Computed values

r²SCAN with independent particles and G0W0's gap, at 589 nm run on alpha-PbO2-type SnO2 (Pbcn) finished: optical birefringence at λ = 589 nm (provided ħω is below the direct bandgap) = 0.034, sub-direct-gap refractive index n(589 nm) = 1.96
r²SCAN with independent particles and HSE06's gap, at 589 nm run on LaMgZnNbN4 (P1) finished: optical birefringence at λ = 589 nm (provided ħω is below the direct bandgap) = 0.035, sub-direct-gap refractive index n(589 nm) = 2.64
r²SCAN with independent particles and HSE06's gap, at 589 nm run on LaAcTc2O10 (P-4m2) finished: optical birefringence at λ = 589 nm (provided ħω is below the direct bandgap) = 0.190, sub-direct-gap refractive index n(589 nm) = 2.22
r²SCAN with independent particles and HSE06's gap, at 589 nm run on Sr2LaNbN4 (P-421c) finished: optical birefringence at λ = 589 nm (provided ħω is below the direct bandgap) = 0.269, sub-direct-gap refractive index n(589 nm) = 2.73
r²SCAN with independent particles and HSE06's gap, at 589 nm run on Tl4ZnNb2O8 (C2/m) finished: optical birefringence at λ = 589 nm (provided ħω is below the direct bandgap) = 0.027, sub-direct-gap refractive index n(589 nm) = 2.21
r²SCAN with independent particles and HSE06's gap, at 589 nm run on Pb3LaTiNb3O14 (P1) finished: optical birefringence at λ = 589 nm (provided ħω is below the direct bandgap) = 0.132, sub-direct-gap refractive index n(589 nm) = 2.51
r²SCAN+rVV10 with independent particles and HSE06's gap, at 589 nm run on InAlTe2I2 (Pc) finished: optical birefringence at λ = 589 nm (provided ħω is below the direct bandgap) = 0.071, sub-direct-gap refractive index n(589 nm) = 2.69
r²SCAN with independent particles and HSE06's gap, at 589 nm run on β-MgMoO4 finished: optical birefringence at λ = 589 nm (provided ħω is below the direct bandgap) = 0.037, sub-direct-gap refractive index n(589 nm) = 1.98
r²SCAN+rVV10 with independent particles and HSE06's gap, at 589 nm run on InAlTe2ICl (P3m1) finished: optical birefringence at λ = 589 nm (provided ħω is below the direct bandgap) = 0.161, sub-direct-gap refractive index n(589 nm) = 2.54
r²SCAN with independent particles and HSE06's gap, at 589 nm run on Cu12Si5O16 (I23) finished: optical birefringence at λ = 589 nm (provided ħω is below the direct bandgap) = 0.000, sub-direct-gap refractive index n(589 nm) = 1.77